Calculated properties

rhombohedral InF3(10-14) grown on cubic InAs(110) / r2SCAN+rVV10 with HSE06 band edges / VBM of InF3 relative to InAs -5.46 eV / CBM of InF3 relative to InAs 0.686 eV
orthorhombic SrN6(001) grown on cubic BaSnO3(100), fit 2 / r2SCAN+rVV10 with HSE06 band edges / VBM of SrN6 relative to BaSnO3 1.38 eV / CBM of SrN6 relative to BaSnO3 3.71 eV
F-43m ZnTe(100) on I-42m Cu2CdGeTe4(001) / r2SCAN+rVV10 with HSE06 band edges / VBM of ZnTe relative to Cu2CdGeTe4 0.194 eV / CBM of ZnTe relative to Cu2CdGeTe4 1.70 eV
trigonal Te(10-10) grown on tetragonal AlInAs2(001) [zincblende (100)] / r2SCAN+rVV10 with HSE06 band edges / VBM of Te relative to AlInAs2 0.456 eV / CBM of Te relative to AlInAs2 -0.530 eV
orthorhombic Na2PtO2(011) grown on hexagonal GaN(10-10) / r2SCAN+rVV10 with HSE06 band edges / VBM of Na2PtO2 relative to GaN -0.447 eV / CBM of Na2PtO2 relative to GaN -0.458 eV
cubic SiC2N4(100) grown on tetragonal GeO2(110) / r2SCAN+rVV10 with HSE06 band edges / VBM of SiC2N4 relative to GeO2 1.42 eV / CBM of SiC2N4 relative to GeO2 3.24 eV
cubic FeS2(100) grown on tetragonal Cu2CdSnS4(001) / r2SCAN+rVV10 with HSE06 band edges / VBM of FeS2 relative to Cu2CdSnS4 -0.624 eV / CBM of FeS2 relative to Cu2CdSnS4 0.545 eV
tetragonal SnO2(101) grown on trigonal CaMg2As2(0001) / r2SCAN+rVV10 with HSE06 band edges / VBM of SnO2 relative to CaMg2As2 -2.85 eV / CBM of SnO2 relative to CaMg2As2 -1.84 eV
I41/amd ZrSiO4(100) on P63/mmc TlInS2(0001) / r2SCAN+rVV10 with HSE06 band edges / VBM of ZrSiO4 relative to TlInS2 -4.72 eV / CBM of ZrSiO4 relative to TlInS2 0.984 eV
orthorhombic GdGaO3(100) grown on cubic ZnS(110) / r2SCAN+rVV10 with HSE06 band edges (remark: 4f levels left out) / VBM of GdGaO3 relative to ZnS -2.18 eV / CBM of GdGaO3 relative to ZnS 0.244 eV
orthorhombic Bi2TeO6(110) grown on cubic NaCl(100), fit 2 / r2SCAN+rVV10 with HSE06 band edges / VBM of Bi2TeO6 relative to NaCl 0.272 eV / CBM of Bi2TeO6 relative to NaCl -3.45 eV
cubic AgBr(110) grown on tetragonal CuGaS2(101) / r2SCAN+rVV10 with HSE06 band edges / VBM of AgBr relative to CuGaS2 -0.240 eV / CBM of AgBr relative to CuGaS2 -0.480 eV